Computed values

We ran ωB97M-V/SMD//B3LYP-D4 on the second transition state in the aqueous cleavage of the Si-Cl bond of Si(OSiH3)3-Cl (a cluster model of SiO2 with leftover Cl) by water (helped by HF) (3 further explicit waters, etchant at 1 mol/L, associative path; at this point: Si-Cl breaks and H transfer) and found that its Wiberg bond order between the central Si and the leaving Cl is 0.31, its IAO atomic charge at the Si centre is 1.85 e and its IAO partial charge of the leaving chlorine atom is -0.64 e.
When the first intermediate in the aqueous cleavage of the Si-Cl bond of SiCl2(OH)-Cl by water (helped by HF) (3 further explicit waters, etchant at 1 mol/L, associative path; at this point: adduct) is calculated with ωB97M-V/SMD//B3LYP-D4, the Wiberg bond order between the central Si and the leaving Cl is 0.81, the IAO atomic charge at the Si centre is 1.43 e and the IAO partial charge of the leaving chlorine atom is -0.37 e.
When SiCl<sub>2</sub>(OH)-Cl in water (dash indicates the target bond, before onset of attack) is calculated with ωB97M-V/SMD//B3LYP-D4, the Wiberg bond order between the central Si and the leaving Cl is 0.89, the IAO atomic charge at the Si centre is 1.42 e, the IAO partial charge of the leaving chlorine atom is -0.32 e, the E<sub>HOMO</sub> is -11.583 eV and the orbital energy of the possibly diffuse LUMO is 0.456 eV.
We ran ωB97M-V/SMD//B3LYP-D4 on the intermediate in the aqueous cleavage of the Si-Cl bond of SiH(SiH3)2-Cl (a cluster model of silicon after a halogen's etch) by water (helped by HF) (3 further explicit waters, etchant at 1 mol/L, associative path; at this point: adduct) and found that its Wiberg bond order between the central Si and the leaving Cl is 0.43, its IAO atomic charge at the Si centre is 0.52 e, its IAO partial charge of the leaving chlorine atom is -0.63 e and its Si-O WBO (newly formed bond) is 0.39.
We ran ωB97M-V/SMD//B3LYP-D4 on aqueous SiH3-Cl (before any attack on the bond shown by the dash) and found that its Wiberg bond order between the central Si and the leaving Cl is 0.86, its IAO atomic charge at the Si centre is 0.82 e, its IAO partial charge of the leaving chlorine atom is -0.38 e, its E<sub>HOMO</sub> is -11.199 eV and its orbital energy of the possibly diffuse LUMO is 0.975 eV.
When the first transition state in the aqueous cleavage of the Si-Cl bond of SiCl3-Cl by HF2⁻ (3 further explicit waters, etchant at 1 mol/L, associative path; at this point: Si-F forms) is calculated with ωB97M-V/SMD//B3LYP-D4, the Wiberg bond order between the central Si and the leaving Cl is 0.80, the IAO atomic charge at the Si centre is 1.19 e, the IAO partial charge of the leaving chlorine atom is -0.38 e and the Wiberg bond index of the forming Si–F bond is 0.14.
When the intermediate in the aqueous cleavage of the Si-Cl bond of SiH2(SiH3)-Cl (a cluster model of silicon after a halogen's etch) by water (helped by HF) (3 further explicit waters, etchant at 1 mol/L, associative path; at this point: adduct) is calculated with ωB97M-V/SMD//B3LYP-D4, the Wiberg bond order between the central Si and the leaving Cl is 0.39, the IAO atomic charge at the Si centre is 0.70 e, the IAO partial charge of the leaving chlorine atom is -0.62 e and the Si-O WBO (newly formed bond) is 0.43.
When the transition state in the aqueous cleavage of the Si-Cl bond of Si(SiH3)3-Cl (a cluster model of silicon after a halogen's etch) by water (helped by NH4⁺) (3 further explicit waters, etchant at 1 mol/L, direct path with no adduct; at this point: Si-O forms, Si-Cl breaks and H transfer) is calculated with ωB97M-V/SMD//B3LYP-D4, the Wiberg bond order between the central Si and the leaving Cl is 0.30, the IAO atomic charge at the Si centre is 0.35 e, the IAO partial charge of the leaving chlorine atom is -0.67 e and the Wiberg bond index of the forming Si–O bond is 0.45.